crystal, space group, system, method, remark, result
Ba5Pt2O9, P321, "Ba vacancy, site 1a at 0 0 0", r2SCAN with HSE06 band edges, further charges may be stable, "zero-phonon transition energy for electron capture by the q = -1 defect 2.71 eV; lattice reorganization energy λ (e⁻ capture, initial q = -1) 0.60 eV; avg. phonon energy (e⁻ capture at q = -1) 61 meV; lower bound on the electron–phonon coupling strength (Huang–Rhys S) for electron capture at defect charge -1 9.8; classical nonradiative multiphonon (NMP) barrier for electron capture in charge state -1 1.86 eV; peak emission energy E_em for electron capture at charge -1 (if radiative) 2.11 eV"
BaZr4(PO4)6, R-3, Tm on Ba's site, r2SCAN with HSE06 band edges, -, no-phonon line energy for hole trapping by the defect in charge state 0 5.38 eV; Franck-Condon shift d_FC for capture of a hole by a center of charge 0 0.90 eV; average phonon energy for hole capture in charge state 0 79 meV; classical activation energy for non-radiative capture of a hole by the defect with charge 0 5.56 eV; photoluminescence peak energy for radiative recombination of a valence-band hole with the defect in charge state 0 4.48 eV; emission linewidth at room temperature for hole capture by the 0 charge state 0.66 eV
Ca5ZnO6, C2/m, substitutional lithium on the zinc site, r2SCAN with HSE06 band edges, further charges may be stable, "zero-phonon transition energy for electron capture by the q = 0 defect 4.30 eV; lattice reorganization energy λ (e⁻ capture, initial q = 0) 0.97 eV; avg. phonon energy (e⁻ capture at q = 0) 54 meV; lower bound on the electron–phonon coupling strength (Huang–Rhys S) for electron capture at defect charge 0 18.1; classical nonradiative multiphonon (NMP) barrier for electron capture in charge state 0 2.84 eV; peak emission energy E_em for electron capture at charge 0 (if radiative) 3.33 eV"
LiNbO3-type magnesium titanate, -, antisite titanium on the magnesium sublattice, r2SCAN with HSE06 band edges, -, no-phonon line energy for hole trapping by the defect in charge state +1 3.84 eV; Franck-Condon shift d_FC for capture of a hole by a center of charge +1 0.65 eV; average phonon energy for hole capture in charge state +1 81 meV; lower limit of the Huang-Rhys parameter for hole capture at q = +1 8.0; classical activation energy for non-radiative capture of a hole by the defect with charge +1 3.89 eV; photoluminescence peak energy for radiative recombination of a valence-band hole with the defect in charge state +1 3.19 eV
NH4Y(C2O4)(SO4)·H2O, P21/c, "hydrogen vacancy, reduced coordinates (0.03, 0.59, 0.26), position 4e", r2SCAN+rVV10 with HSE06 band edges, -, "zero-phonon transition energy for electron capture by the q = 0 defect 2.68 eV; lattice reorganization energy λ (e⁻ capture, initial q = 0) 1.38 eV; avg. phonon energy (e⁻ capture at q = 0) 133 meV; classical nonradiative multiphonon (NMP) barrier for electron capture in charge state 0 0.31 eV; peak emission energy E_em for electron capture at charge 0 (if radiative) 1.30 eV; FWHM at room temperature of the luminescence from electron capture by a centre of charge 0 1.01 eV"
Cd2GeSiP4, I-4, germanium vacancy, r2SCAN with HSE06 band edges, -, "zero-phonon transition energy for electron capture by the q = +1 defect 1.45 eV; lattice reorganization energy λ (e⁻ capture, initial q = +1) 0.57 eV; avg. phonon energy (e⁻ capture at q = +1) 22 meV; classical nonradiative multiphonon (NMP) barrier for electron capture in charge state +1 0.34 eV; peak emission energy E_em for electron capture at charge +1 (if radiative) 0.88 eV; FWHM at room temperature of the luminescence from electron capture by a centre of charge +1 0.42 eV"
orthorhombic lanthanum scandate, -, substitutional zirconium on the lanthanum site, r2SCAN with HSE06 band edges, -, no-phonon line energy for hole trapping by the defect in charge state 0 5.00 eV; Franck-Condon shift d_FC for capture of a hole by a center of charge 0 1.25 eV; average phonon energy for hole capture in charge state 0 54 meV; classical activation energy for non-radiative capture of a hole by the defect with charge 0 2.82 eV; photoluminescence peak energy for radiative recombination of a valence-band hole with the defect in charge state 0 3.75 eV; emission linewidth at room temperature for hole capture by the 0 charge state 0.69 eV
monoclinic gallium(III) oxide, -, "substitutional sodium on the gallium site, lattice site 4i, frac. coords [0.34, 0, 0.19]", DD-RSH-CAM, -, "zero-phonon transition energy for electron capture by the q = -1 defect 2.86 eV; lattice reorganization energy λ (e⁻ capture, initial q = -1) 1.46 eV; avg. phonon energy (e⁻ capture at q = -1) 53 meV; lower bound on the electron–phonon coupling strength (Huang–Rhys S) for electron capture at defect charge -1 27.7; classical nonradiative multiphonon (NMP) barrier for electron capture in charge state -1 0.34 eV; peak emission energy E_em for electron capture at charge -1 (if radiative) 1.40 eV"
Ba2Ho(BO3)2Cl, P21/m, "substitutional silicon on the boron site, reduced coordinates (0.62, 0.25, 0.27), position 2e", r2SCAN with HSE06 band edges, -, no-phonon line energy for hole trapping by the defect in charge state 0 4.29 eV; Franck-Condon shift d_FC for capture of a hole by a center of charge 0 2.39 eV; average phonon energy for hole capture in charge state 0 50 meV; classical activation energy for non-radiative capture of a hole by the defect with charge 0 0.38 eV; photoluminescence peak energy for radiative recombination of a valence-band hole with the defect in charge state 0 1.90 eV; emission linewidth at room temperature for hole capture by the 0 charge state 0.94 eV
BaSi6N8, Imm2, "C on N's site, site 4d at 0 0.32 0.14", r2SCAN with HSE06 band edges, -, "zero-phonon transition energy for electron capture by the q = 0 defect 2.78 eV; lattice reorganization energy λ (e⁻ capture, initial q = 0) 0.67 eV; avg. phonon energy (e⁻ capture at q = 0) 85 meV; lower bound on the electron–phonon coupling strength (Huang–Rhys S) for electron capture at defect charge 0 7.9; classical nonradiative multiphonon (NMP) barrier for electron capture in charge state 0 1.66 eV; peak emission energy E_em for electron capture at charge 0 (if radiative) 2.11 eV"
rhombohedral BTO, -, titanium self-interstitial, r2SCAN with HSE06 band edges, further charges may be stable, no-phonon line energy for hole trapping by the defect in charge state +3 2.26 eV; Franck-Condon shift d_FC for capture of a hole by a center of charge +3 0.61 eV; photoluminescence peak energy for radiative recombination of a valence-band hole with the defect in charge state +3 1.65 eV; emission linewidth at room temperature for hole capture by the +3 charge state 0.53 eV
scheelite-type zirconium silicate, -, substitutional aluminum on the zirconium site, r2SCAN with HSE06 band edges, further charges may be stable, "zero-phonon transition energy for electron capture by the q = 0 defect 4.71 eV; lattice reorganization energy λ (e⁻ capture, initial q = 0) 1.11 eV; avg. phonon energy (e⁻ capture at q = 0) 77 meV; lower bound on the electron–phonon coupling strength (Huang–Rhys S) for electron capture at defect charge 0 14.4; classical nonradiative multiphonon (NMP) barrier for electron capture in charge state 0 2.94 eV; peak emission energy E_em for electron capture at charge 0 (if radiative) 3.61 eV"